First-principles data

With DFT (LDA), we obtain for SiGe3C2O2S2 (space group P1) (remark: doubtful) a hole mass (harmonic mean over directions) of 1.860 m_e.
With DFT-PBE, we obtain for HfSi2N4 (space group Pm, monoclinic) (remark: doubtful) a hole mass (harmonic mean over directions) of 1.664 m_e.
With DFT-PBE, we obtain for aluminium niobate (AlNbO4) (space group Cmc2_1, orthorhombic) (remark: doubtful) a hole mass (harmonic mean over directions) of 1.529 m_e.
Calculations on WSSe (space group Cm, monoclinic) with DFT-PBE yield a hole mass (harmonic mean over directions) of 0.721 m_e.
With PBE+D3(BJ), we obtain for a 2D sheet of γ-indium(II) selenide (space group R3m, rhombohedral) (1 layer thick) a hole mass (harmonic mean over directions) of 4.072 m_e.
With r2SCAN+D3(BJ), we obtain for a 2D sheet of yttrium(III) chloride (YCl3) (space group C2/m, monoclinic) (1 layer thick) a hole mass (harmonic mean over directions) of 2.945 m_e.
Calculations on Sb2SeTe2 (space group Pm) with DFT-PBE (remark: doubtful: the gap is so narrow that the bands may be inverted) yield a hole mass (harmonic mean over directions) of 0.232 m_e.
With PBE+D3(BJ), we obtain for a 2D sheet of MgCd2Cl6 (space group P-31m, trigonal) (1 layer thick) (remark: doubtful) a hole mass (harmonic mean over directions) of 1.508 m_e.
Calculations on AlIn2GaO6 (space group R3, rhombohedral) with DFT-PBEsol (remark: doubtful) yield a hole mass (harmonic mean over directions) of 1.601 m_e.
Calculations on a 2D sheet of SnGeBi4Te8 (space group C2/m, monoclinic) (1 layer thick) with rev-vdW-DF2 yield a hole mass (harmonic mean over directions) of 0.632 m_e.
With mBJ, we obtain for AlInGa2Sb4 (space group Pm) a hole mass (harmonic mean over directions) of 0.104 m_e.
Calculations on W2MoS3Se3 (space group Cm) with PBE+D3(BJ) yield a hole mass (harmonic mean over directions) of 0.751 m_e.
Calculations on a 2D sheet of In2SeS (space group P-3m1, trigonal) (1 layer thick) with DFT (LDA) yield a hole mass (harmonic mean over directions) of 3.674 m_e.
Calculations on GeSb2Se4 (space group R3m, rhombohedral) with r2SCAN+rVV10 yield a hole mass (harmonic mean over directions) of 0.148 m_e.
Calculations on CsPbBr2Cl (space group P4/mmm) with DFT (LDA) yield a hole mass (harmonic mean over directions) of 0.180 m_e.
Calculations on a 2D sheet of boron nitride (BN) (space group Fmm2, orthorhombic) (layer count 3) with DFT (LDA) (remark: doubtful: this method may have relaxed the cell to another structure than the given one) yield a hole mass (harmonic mean over directions) of 0.932 m_e.